- (001)-oriented MnIr<sub>2</sub> surface [Cm, no. 8]: r²SCAN surface energy 2.5 J/m²